Computed values

According to DFT-r2SCAN, Al-site Mg at the [001] symmetric tilt Σ5 (210) boundary in the L1₂ intermetallic Al3Sc (substituting for Al 1.3 Å from the boundary plane, one solute atom per 1.12 nm²) (remark: not checked against measurements) has an impurity segregation energy with respect to a substitutional lattice site in bulk Al3Sc (negative if bound) of 0.14 eV.